Computed values

| Formula | Method | Remark | Result |
|---|---|---|---|
| F on O's site in amorphous In-Ga-Zn oxide (In:Ga:Zn = 2:1:2) | r²SCAN | a learned potential made the glass; not checked against measurements; a lower hop is often missed; one hop doesn't show how mobile it is | standard deviation over sites of the lowest single-hop barrier (charge +1, F moves to another place) 0.64 eV |
| F on O's site in amorphous In-Zn oxide (In:Zn = 1:3) | HISS | a learned potential made the glass; not checked against measurements; a lower hop is often missed; one hop doesn't show how mobile it is | standard deviation over sites of the lowest single-hop barrier (charge +1, F moves to another place) 0.54 eV |
| interstitial H in amorphous In-Ga-Sn-O with an In:Ga:Sn atomic ratio of 4:1:1 | DD-PBE0 | a learned potential made the glass; not checked against measurements; in r2SCAN it would probably ionise first at most sites | standard deviation over sites of the lowest single-hop barrier (charge -1, H moves among the metals) 0.40 eV |
| an O vacancy in amorphous Al-Sn-Zn oxide (Al:Sn:Zn = 1:2:4) | HSE | a learned potential made the glass; not checked against measurements; in r2SCAN it would probably ionise first at most sites; a larger cell would probably lower r2SCAN's barrier at some sites | standard deviation over sites of the lowest single-hop barrier (charge 0, the vacancy moves) 0.49 eV |
| interstitial H in amorphous In-Sn-Zn oxide (In:Sn:Zn = 4:1:1) | HSE06 (relaxed in HSE06) | a learned potential made the glass; not checked against measurements; in r2SCAN it would probably ionise first at some sites; a larger cell would probably lower r2SCAN's barrier at some sites | standard deviation over sites of the lowest single-hop barrier (charge -1, H moves among the metals) 0.29 eV |
| O-vacancy defect in low-density a-InGaZnO<sub>4</sub> (4.75 g cm⁻³) | HISS | a learned potential made the glass; not checked against measurements | standard deviation over sites of the lowest single-hop barrier (charge +2, the vacancy moves) 0.35 eV |
| interstitial Cl in amorphous In-Ga-Zn oxide (In:Ga:Zn = 4:2:3) | HISS | a learned potential made the glass; not checked against measurements; a lower hop is often missed; one hop doesn't show how mobile it is | standard deviation over sites of the lowest single-hop barrier (charge -1, Cl moves to another place) 0.33 eV |
| O vacancy holding one H in amorphous In-Ti oxide (In:Ti = 5:1) | HSE06 (relaxed in HSE06) | a learned potential made the glass; not checked against measurements; in r2SCAN it would probably ionise first at some sites | standard deviation over sites of the lowest single-hop barrier (charge +1, from H on metal to a hydroxyl) 0.46 eV; standard deviation over sites of the lowest single-hop barrier (charge +1, H moves among the metals) 0.70 eV |
| interstitial O in amorphous In-Ga-Zn oxide (In:Ga:Zn = 1:1:2) | HSE06 (relaxed in HSE06) | a learned potential made the glass; not checked against measurements; it may sooner change its charge at most sites; a lower hop is often missed | standard deviation over sites of the lowest single-hop barrier (charge 0, the O-O bond passes to another pair of O) 0.20 eV |